Q: What does transition-state theory on rev-vdW-DF2//r²SCAN+rVV10 give for the reaction O-H* + Hf(NMe2)4 → O-Hf(NMe2)3* + HNMe2 (Hf(NMe2)4 = tetrakis(dimethylamido)hafnium) at a full inhibitor layer of 1,2,4-triazole (bound by triazole + OH* → C2H2N3* + H2O; 4.2 per nm²), less one molecule per cell, on a-HfO₂ with an OH site density of 6.7 sites/nm² (A = 1.19 nm², P = 10 Pa) (remark: not checked against measurements; one patch of a glass that a learned potential made; the top may be a constrained point on the way into the layer; with estimated vibrations)?
A: The log10 of the site-normalised net rate (s⁻¹) at 150 °C, parallel reactions not considered is -4.7.